O vacancy near the interface of amorphous Al2O3 on single-layer WSe2, 4.1 Å from interface 1 in a-Al2O3, coordinated by 4 Al; HSE06+D3(BJ) (remark: one site in one model; a metastable level; this method missed its lab check; includes rebonding); Franck–Condon level for the 0 → +1 charge change, measured up from the VBM of monolayer WSe2 -0.42 eV; Franck-Condon relaxation energy in charge state +1 after the vertical transition from 0 2.06 eV; mass-weighted structural difference between the equilibrium geometries in charge states +1 and 0 9.4 amu^½ Å